Q: What does DFT-PBE give for Ca3HgO4 (space group P4/mmm)?
A: The conduction-band effective mass is 0.33 m_e.

Task: estimate the DFT-PBEsol result for LuYLa2O6 (space group P3m1) (-1.5% biaxial strain in the (0001) plane) (remark: doubtful).
Answer: conduction-band effective mass 1.09 m_e

Task: estimate the optB88-vdW result for vacancy-ordered double perovskite SnCs2Cl6.
Answer: conduction-band effective mass 0.50 m_e

Q: What does r²SCAN+rVV10 give for B6O (space group R-3m) (-0.8% uniaxial strain along [1-100])?
A: The conduction-band effective mass is 0.32 m_e.

Task: estimate the DFT (LDA) result for Ge3Cl8 (space group P21/c) (+1.6% uniaxial strain along [010]) (remark: doubtful).
Answer: conduction-band effective mass 1.42 m_e

Task: estimate the DFT (LDA) result for CSiO4 (space group Imm2) (at 7.5 GPa).
Answer: conduction-band effective mass 1.06 m_e

Task: estimate the DFT-PBEsol result for HgNa2SiO4 (space group C2221).
Answer: conduction-band effective mass 0.46 m_e

Q: What does PBEsol+D3(BJ) give for ordered MgS0.1Se0.8Te0.1 (space group Cm)?
A: The conduction-band effective mass is 0.18 m_e.

Q: What does DFT-PBEsol give for AlGa5P4As2 (space group P3m1) (-1.6% uniaxial strain along [11-20]) (remark: doubtful: the gap is so narrow that the bands may be inverted)?
A: The conduction-band effective mass is 0.21 m_e.

Q: What does DFT-PBEsol give for Sr3AsSb (space group Pm-3m) (at 1.5 GPa) (remark: doubtful: the gap is so narrow that the bands may be inverted)?
A: The conduction-band effective mass is 0.03 m_e.

Task: estimate the DFT-PBE result for TiSiO4 (space group I-4) (remark: doubtful).
Answer: conduction-band effective mass 3.68 m_e

Task: estimate the mBJ result for GaScO3 (space group R3c).
Answer: conduction-band effective mass 0.68 m_e

Task: estimate the DFT-PBE result for HfSc2BaO6 (space group P4/mmm).
Answer: conduction-band effective mass 0.61 m_e

Q: What does rVV10 give for HfAl2SrO6 (space group R32) (at 4 GPa)?
A: The conduction-band effective mass is 0.67 m_e.

Q: What does DFT-PBE give for SnMg2Se2Te (space group P3m1) (at 1.5 GPa) (remark: doubtful: the gap is so narrow that the bands may be inverted)?
A: The conduction-band effective mass is 0.25 m_e.

Task: estimate the DFT-PBE result for ordered CuCl0.5Br0.5 (space group P3m1) (+1.6% biaxial strain in the (0001) plane, other dimensions held).
Answer: conduction-band effective mass 0.17 m_e

Q: What does DFT (LDA) give for ordered In0.5Ga0.5AlO3 (space group R3) (-3.6% biaxial strain in the (10-10) plane, other dimensions held)?
A: The conduction-band effective mass is 0.36 m_e.

Task: estimate the DFT-PBEsol result for Mg6S4TeSe (space group P3) (-3.6% biaxial strain in the (0001) plane).
Answer: conduction-band effective mass 0.23 m_e

Q: What does DFT-PBEsol give for a two-dimensional structure of Ge2PBr (-1% biaxial strain in its plane)?
A: The conduction-band effective mass is 0.33 m_e.

Q: What does WC give for YScAlN3 (space group P3m1)?
A: The conduction-band effective mass is 0.28 m_e.

Task: estimate the DFT-PBEsol result for ordered Hf0.5Zr0.5O2 (space group Pmmn) (+1% biaxial strain in the (001) plane).
Answer: conduction-band effective mass 0.86 m_e

Task: estimate the GLLB-SC result for Ca4P2O (space group I4/mmm).
Answer: conduction-band effective mass 0.34 m_e

Q: What does DFT-PBEsol give for ordered LiBr0.75Cl0.25 (space group Pm-3m)?
A: The conduction-band effective mass is 0.37 m_e.

Q: What does DFT-PBEsol give for ordered Cd0.5Zn0.5WO4 (space group P2) (-3% biaxial strain in the (001) plane, other dimensions held) (remark: doubtful)?
A: The conduction-band effective mass is 2.34 m_e.

Task: estimate the DFT-r2SCAN result for Zr3Ge3N8 (space group C2) (+1% biaxial strain in the (100) plane).
Answer: conduction-band effective mass 0.68 m_e

Task: estimate the DFT-PBEsol result for Pb2O3 (space group Cmcm) (-2% uniaxial strain along [100]).
Answer: conduction-band effective mass 0.50 m_e

Q: What does PBE+D3(BJ) give for Ga4TeSe3 (space group P3m1) (-0.75% uniaxial strain along [1-100])?
A: The conduction-band effective mass is 0.09 m_e.

Q: What does DFT-r2SCAN give for a two-dimensional structure of ordered InSe0.75S0.25?
A: The conduction-band effective mass is 0.21 m_e.

Task: estimate the WC result for B2S2Te (space group I41md) (at 4.5 GPa).
Answer: conduction-band effective mass 1.02 m_e

Q: What does DFT-r2SCAN give for pyrochlore Lu2Zr2O7 (space group Fd-3m)?
A: The conduction-band effective mass is 0.60 m_e.

Task: estimate the DFT-PBE result for ordered Sn0.25Si0.75 (space group Pmn21) (remark: doubtful: the gap is so narrow that the bands may be inverted).
Answer: conduction-band effective mass 0.30 m_e

Q: What does mBJ give for cubic InAgCs2Cl6 (+2% uniaxial strain along [111], other dimensions held)?
A: The conduction-band effective mass is 0.40 m_e.